rev-vdW-DF2 gives monoclinic (AsF₅)₁₅(COF₄) [Cm, no. 8] a heat of formation of -2.03 eV per atom.

hybrid DFT (HSE06) predicts that orthorhombic CsCdScSeS₂ [Cmc2₁, no. 36] has a calculated minimum direct energy gap of 3.12 eV and a D_calc of 4.25 g/cm³.

DFT (r2SCAN) predicts that cubic GeTe [P2₁3, no. 198] has a heat of formation of -0.01 eV per atom. As measured, GeTe (R3m) has a formation enthalpy of -33.5 kJ/mol.

r2SCAN+rVV10 gives the (210) surface plane of cubic RaSrTi₂O₆ (radium strontium titanium oxide) [Pm3̄m, no. 221] a surface formation energy of 1.49 J/m^2.

DFT (r2SCAN) predicts that the (100) surface plane of orthorhombic Ni₃GaAlSi₄ (nickel gallium aluminum silicide) [Imm2, no. 44] (spin polarisation off) has a workfunction of 4.79 eV.

DFT-PBEsol predicts that tetragonal Ba₄Zn₂O (barium zinc oxide) [P4/nmm, no. 129] has a shear modulus G of 17 GPa and a Young's modulus (Y) of 41 GPa.

DFT (r2SCAN) gives monoclinic KNaBa₇Al₁₂O₂₄Te [Pm, no. 6] a heat of formation of -3.12 eV per atom.

DFT (r2SCAN) predicts that orthorhombic MnSc₃Zr₄N₈ (manganese scandium zirconium nitride) [C222, no. 21] has a net magnetic moment μ of 0.00 Bohr magnetons per atom.